Computed values

Within r²SCAN+rVV10, SrCaNi$_{3}$ (space group P3m1) is found to have a C$_{abs}$/V of a small sphere in water (400–700 nm) of 29 μm²/μm³ and a C$_{abs}$/V of a small sphere in water (700–1350 nm) of 7.6 μm²/μm³.
Ca$_{6}$AgZn (space group I4/mmm) was studied in r2SCAN, where its C$_{abs}$/V of a small sphere in water (400–700 nm) equals 63 μm²/μm³ and its C$_{abs}$/V of a small sphere in water (700–1350 nm) equals 4.8 μm²/μm³.
Within r2SCAN, Zr$_{2}$NbIr$_{9}$ (space group P4/mmm) is found to have a C$_{abs}$/V of a small sphere in water (400–700 nm) of 7.4 μm²/μm³ and a C$_{abs}$/V of a small sphere in water (700–1350 nm) of 4.7 μm²/μm³.
NpSi (space group Cmcm) was studied in r2SCAN, where its C$_{abs}$/V of a small sphere in water (400–700 nm) equals 13 μm²/μm³ and its C$_{abs}$/V of a small sphere in water (700–1350 nm) equals 5.9 μm²/μm³.
HoZnIn (space group P6$_{3}$/mmc) was studied in r2SCAN, where its C$_{abs}$/V of a small sphere in water (400–700 nm) equals 17 μm²/μm³ and its C$_{abs}$/V of a small sphere in water (700–1350 nm) equals 6.5 μm²/μm³.
Within r2SCAN, AcNiZn$_{2}$ (space group Cmcm) is found to have a C$_{abs}$/V of a small sphere in water (400–700 nm) of 15 μm²/μm³ and a C$_{abs}$/V of a small sphere in water (700–1350 nm) of 5.2 μm²/μm³.
Within r2SCAN, V$_{2}$Mn$_{3}$Si (space group Cmmm) is found to have a C$_{abs}$/V of a small sphere in water (400–700 nm) of 10 μm²/μm³ and a C$_{abs}$/V of a small sphere in water (700–1350 nm) of 4.4 μm²/μm³.
Within r2SCAN, Zr4PdAg (space group P4/mmm) is found to have a C$_{abs}$/V of a small sphere in water (400–700 nm) of 13 μm²/μm³ and a C$_{abs}$/V of a small sphere in water (700–1350 nm) of 4.1 μm²/μm³.
Within r2SCAN, BaPF (space group Cmcm) is found to have a C$_{abs}$/V of a small sphere in water (400–700 nm) of 16 μm²/μm³ and a C$_{abs}$/V of a small sphere in water (700–1350 nm) of 1.7 μm²/μm³.
SrNiSi (space group P2$_{1}$3) was studied in r2SCAN, where its C$_{abs}$/V of a small sphere in water (400–700 nm) equals 22 μm²/μm³ and its C$_{abs}$/V of a small sphere in water (700–1350 nm) equals 5.6 μm²/μm³.
Within r2SCAN, MgPdZn$_{2}$ (space group Pmmn) is found to have a C$_{abs}$/V of a small sphere in water (400–700 nm) of 20 μm²/μm³ and a C$_{abs}$/V of a small sphere in water (700–1350 nm) of 2.9 μm²/μm³.
Within r2SCAN, CaMg$_{2}$Au$_{4}$Zn (space group R$\bar{3}$m) is found to have a C$_{abs}$/V of a small sphere in water (400–700 nm) of 15 μm²/μm³ and a C$_{abs}$/V of a small sphere in water (700–1350 nm) of 3.0 μm²/μm³.
Within r2SCAN, Y2ScRh3 (space group P4/mmm) is found to have a C$_{abs}$/V of a small sphere in water (400–700 nm) of 23 μm²/μm³ and a C$_{abs}$/V of a small sphere in water (700–1350 nm) of 6.1 μm²/μm³.
La$_{4}$Y$_{3}$In$_{4}$ (space group Immm) was studied in r2SCAN, where its C$_{abs}$/V of a small sphere in water (400–700 nm) equals 20 μm²/μm³ and its C$_{abs}$/V of a small sphere in water (700–1350 nm) equals 5.1 μm²/μm³.
SrLaC$_{4}$ (space group C2/m) was studied in r2SCAN, where its C$_{abs}$/V of a small sphere in water (400–700 nm) equals 12 μm²/μm³ and its C$_{abs}$/V of a small sphere in water (700–1350 nm) equals 39 μm²/μm³.
Within r2SCAN, FeNiP (space group P4/nmm) is found to have a C$_{abs}$/V of a small sphere in water (400–700 nm) of 14 μm²/μm³ and a C$_{abs}$/V of a small sphere in water (700–1350 nm) of 3.3 μm²/μm³.
Within r2SCAN, La$_{2}$Pt$_{4}$AlSn$_{3}$ (space group P$\bar{4}$m2) is found to have a C$_{abs}$/V of a small sphere in water (400–700 nm) of 23 μm²/μm³ and a C$_{abs}$/V of a small sphere in water (700–1350 nm) of 7.7 μm²/μm³.
Y$_{2}$Cu$_{4}$AlGe$_{3}$ (space group P$\bar{4}$m2) was studied in r2SCAN, where its C$_{abs}$/V of a small sphere in water (400–700 nm) equals 15 μm²/μm³ and its C$_{abs}$/V of a small sphere in water (700–1350 nm) equals 7.4 μm²/μm³.
Within r2SCAN, Hf$_{2}$TiN (space group Immm) is found to have a C$_{abs}$/V of a small sphere in water (400–700 nm) of 16 μm²/μm³ and a C$_{abs}$/V of a small sphere in water (700–1350 nm) of 5.3 μm²/μm³.
Within r2SCAN, Cu5InGe (space group P4/mmm) is found to have a C$_{abs}$/V of a small sphere in water (400–700 nm) of 26 μm²/μm³ and a C$_{abs}$/V of a small sphere in water (700–1350 nm) of 2.7 μm²/μm³.
SrPd2Bi2 (space group P21/m) was studied in r²SCAN+rVV10, where its C$_{abs}$/V of a small sphere in water (400–700 nm) equals 26 μm²/μm³ and its C$_{abs}$/V of a small sphere in water (700–1350 nm) equals 6.4 μm²/μm³.
Pd$_{5}$AuP$_{2}$ (space group Immm) was studied in r2SCAN, where its C$_{abs}$/V of a small sphere in water (400–700 nm) equals 22 μm²/μm³ and its C$_{abs}$/V of a small sphere in water (700–1350 nm) equals 4.8 μm²/μm³.
MgPd$_{2}$In$_{4}$ (space group R$\bar{3}$m) was studied in r2SCAN, where its C$_{abs}$/V of a small sphere in water (400–700 nm) equals 19 μm²/μm³ and its C$_{abs}$/V of a small sphere in water (700–1350 nm) equals 2.1 μm²/μm³.
Pd$_{9}$AgSb$_{2}$ (space group P4/mmm) was studied in r2SCAN, where its C$_{abs}$/V of a small sphere in water (400–700 nm) equals 15 μm²/μm³ and its C$_{abs}$/V of a small sphere in water (700–1350 nm) equals 3.1 μm²/μm³.
Within r2SCAN, YZr$_{2}$Ga$_{6}$ (space group P6/mmm) is found to have a C$_{abs}$/V of a small sphere in water (400–700 nm) of 12 μm²/μm³ and a C$_{abs}$/V of a small sphere in water (700–1350 nm) of 4.6 μm²/μm³.
Ba$_{2}$Ni$_{5}$Si$_{4}$ (space group C2/m) was studied in r2SCAN, where its C$_{abs}$/V of a small sphere in water (400–700 nm) equals 23 μm²/μm³ and its C$_{abs}$/V of a small sphere in water (700–1350 nm) equals 6.8 μm²/μm³.
Y$_{6}$IrCu$_{5}$ (space group Cmmm) was studied in r2SCAN, where its C$_{abs}$/V of a small sphere in water (400–700 nm) equals 26 μm²/μm³ and its C$_{abs}$/V of a small sphere in water (700–1350 nm) equals 8.0 μm²/μm³.
Within r2SCAN, Sc4CTe2S (space group P2/m) is found to have a C$_{abs}$/V of a small sphere in water (400–700 nm) of 12 μm²/μm³ and a C$_{abs}$/V of a small sphere in water (700–1350 nm) of 8.5 μm²/μm³.
Within r2SCAN, Zr$_{5}$In$_{2}$C$_{3}$ (space group R$\bar{3}$m) is found to have a C$_{abs}$/V of a small sphere in water (400–700 nm) of 15 μm²/μm³ and a C$_{abs}$/V of a small sphere in water (700–1350 nm) of 5.8 μm²/μm³.
Within r2SCAN, NiMn$_{5}$S$_{8}$ (space group F$\bar{4}$3m) is found to have a C$_{abs}$/V of a small sphere in water (400–700 nm) of 15 μm²/μm³ and a C$_{abs}$/V of a small sphere in water (700–1350 nm) of 11 μm²/μm³.
Within r2SCAN, L12 TmTl$_{3}$ is found to have a C$_{abs}$/V of a small sphere in water (400–700 nm) of 15 μm²/μm³ and a C$_{abs}$/V of a small sphere in water (700–1350 nm) of 2.5 μm²/μm³.
SrMg$_{2}$GeSi (space group I4mm) was studied in r2SCAN, where its C$_{abs}$/V of a small sphere in water (400–700 nm) equals 12 μm²/μm³ and its C$_{abs}$/V of a small sphere in water (700–1350 nm) equals 2.7 μm²/μm³.